First-principles data

formula; symmetry; system; functional; result
HfSiC2; R3m; -0.5% (0001) biaxial strain; LDA; "elastic strain energy 0.726 meV/atom; average in-plane stress (σ_xx + σ_yy)/2 (tensile > 0) -1.790 GPa"
rock-salt PbTe; Fm-3m; +1.5% biaxial strain in the (001) plane; GFN1-xTB (tight binding); "elastic strain energy 12.49 meV/atom; average in-plane stress (σ_xx + σ_yy)/2 (tensile > 0) 4.220 GPa"
alpha-Sn; Fd-3m; -1.2% (111) biaxial strain; SevenNet-l3i5 (machine-learned potential); "elastic strain energy 0.915 meV/atom; average in-plane stress (σ_xx + σ_yy)/2 (tensile > 0) -0.335 GPa"
T2-MgAl2C2; P-3m1; +2% uniaxial strain along [11-20]; PET-OMat-S (machine-learned potential); "elastic strain energy 2.969 meV/atom; axial stress under uniaxial loading (tensile positive) 4.256 GPa"
ZnSe; -; -2% [001] uniaxial strain; Stillinger-Weber (force field); "elastic strain energy 1.727 meV/atom; axial stress under uniaxial loading (tensile positive) -1.204 GPa"
GaAl2N3; P3m1; -3% (0001) biaxial strain, out-of-plane dimension fixed; rSCAN; "elastic strain energy 34.78 meV/atom; average in-plane stress (σ_xx + σ_yy)/2 (tensile > 0) -18.31 GPa"
alpha-Ta2C; P-3m1; +2% uniaxial strain along [0001]; MACE-MPA-0 (machine-learned potential); "elastic strain energy 6.882 meV/atom; axial stress under uniaxial loading (tensile positive) 7.870 GPa"
Ruddlesden-Popper Sr2TiO4; I4/mmm; -2% (001) biaxial strain; rigid-ion Morse (force field); "elastic strain energy 7.175 meV/atom; average in-plane stress (σ_xx + σ_yy)/2 (tensile > 0) -4.344 GPa"